* Sc–Kr pair (neutral atoms, isolated), lowest electronic state found, spin-unrestricted: scalar-relativistic r²SCAN net number of unpaired electrons at 1.2 Å 3, net number of unpaired electrons at 1.3 Å 1, net number of unpaired electrons at 1.4 Å 1, net number of unpaired electrons at 1.5 Å 1, net number of unpaired electrons at 1.6 Å 1, net number of unpaired electrons at 1.8 Å 1
* bare Pd(111), C atom (in C2H6N; bonded to 3 H and N; one of 2 alike) of the adsorbed product of the step SiMe3(NMe2) → SiMe3* + NMe2*, coverage 0.95 per nm²: r²SCAN ΔSCF on r²SCAN+rVV10 geometries (remark: its lab check passed, but had no case like this; the product may have lower forms) C 1s core-electron binding energy (CEBE) from E_F on a scale anchored to one measured line 284.87 eV
* clean Al(111), band of the Mo-O stretch of O bonded to Mo (one mode per cell) at the reacting site after the step MoOCl4 → MoOCl3* + Cl*, 1.1 nm² cell: r²SCAN+rVV10 (remark: the product may have lower forms) average length of the stretching bonds 1.669 Å, Cartesian harmonic force constant k coupling the two atoms along their bond 46.7 eV/Å²
* amorphous InGaZnO4 of low density (5.24 g/cm³), O atom (neighbours Ga at 1.84 Å (which has 3 O), Ga at 1.88 Å (4 O), Zn at 2.06 Å (4 O); 2.85 Å from the defect) at an O vacancy (charge +1; the missing O was bonded to 1 Ga and 2 Zn; nearest metals Ga at 1.8 Å, Zn at 2.0 Å, Zn at 2.2 Å, Zn at 3.0 Å and Ga at 3.6 Å): r2SCAN (remark: not checked against measurements; a learned potential made the glass; this form is never the stable one in HSE06) isotropic hyperfine interaction constant of the ¹⁷O nucleus -58.8 MHz, ¹⁷O hyperfine principal value (smallest in magnitude) -52.2 MHz, intermediate-magnitude principal value of the ¹⁷O hyperfine tensor -52.6 MHz, largest-magnitude principal value of the ¹⁷O hyperfine tensor -71.6 MHz
* amorphous SiN:H network in which H makes up 20% of the atoms (Si44N62H26 cell), reaction Si-N + H2S → Si-SH + H-N of one molecule with one Si-N bond, at the bond with the lowest transition state found: r²SCAN on r²SCAN+rVV10 geometries (remark: barely checked against measurements; the glass is a bond-switching model; probably about 0.2 eV too low, to judge by coupled cluster on molecules) transition-state energy above the molecule's lowest state beside the bond 0.18 eV
* amorphous In-Ga-Zn oxide (In:Ga:Zn = 3:1:2), Zn atom (neighbours O at 1.86, 1.91 and 1.97 Å; nearest metal Zn at 2.72 Å; 2.33 Å from the defect) at an O vacancy (charge +2; the missing O was bonded to 1 In, 1 Ga and 2 Zn; nearest metals Zn at 2.0 Å, Zn at 2.3 Å, In at 2.6 Å, Ga at 2.6 Å and In at 3.3 Å): HSE06 ΔSCF on r²SCAN geometries (remark: not checked against measurements; a learned potential made the glass; without the cell's charged background, about 0.2 eV higher per unit of positive charge) ΔE_B(Zn 2p) with respect to the pristine-film Zn average 1.01 eV
* c-BAs, Sb_B center, neutral, 1e20 defects/cm³: r²SCAN + T-matrix and Boltzmann transport (remark: this method missed its lab check; rough, as its electronic state depends on the k-points; rough, as an atom is too loosely held to be harmonic) κ_L (300 K, defect mass perturbation only) 143 W/(m K), lattice thermal conductivity at 300 K with defect scattering from force-constant changes only 105 W/(m K)
* PtAl in P2_13, antisite mixing between the sublattices, long-range order parameter 0.75, where 1 is ordered and 0 random: r²SCAN on PBEsol geometries approx. Al share of PDOS(E_F) 12 %, approx. Pt share of PDOS(E_F) 88 %